According to HISS, Hf3Ti5C2N4 [No. 1] (remark: doubtful: it includes the strain energy of another functional's geometry) has an energy of mixing from Hf4CN2 and Ti4CN2 in the P1 structure of 33.16 meV/atom.